{"compound": "Lu₅SbTeO₁₂", "space_group": "P1", "method": "r2SCAN+D3(BJ)", "E_form [eV per atom]": -3.10}
{"compound": "Al₃NiY₃Ge₂", "space_group": "P31m", "system": "Ga(Ge), 1/6 substitution", "method": "HSE06 hybrid DFT", "density of states within about 0.4 eV of the Fermi energy [states/eV per atom]": 0.363}
{"compound": "Nb2Pd9Bi", "space_group": "P4/mmm", "system": "Ta substituting for Nb, 1 in 4", "method": "r2SCAN-L", "remark": "doubtful: it includes the strain energy of another functional's geometry", "substitution energy E_sub [eV]": -0.17}
{"compound": "Ni₈Co₃Fe", "space_group": "P-31m", "method": "PBEsol+SOC", "magnetic moment per atom [μ_B/atom]": 1.05}